{"compound": "solid W(C6H5O)6 (C6H5O has SMILES [O-]c1ccccc1)", "system": "crystal of discrete molecules packed in P21/c, 4 f.u. in the primitive cell", "method": "rev-vdW-DF2", "average W–O bond length [Å]": 1.924, "shortest intermolecular O···H distance [Å]": 2.31, "shortest intermolecular C···H distance [Å]": 2.63, "shortest intermolecular carbon–carbon contact distance [Å]": 3.22, "shortest intermolecular W···C distance [Å]": 4.40}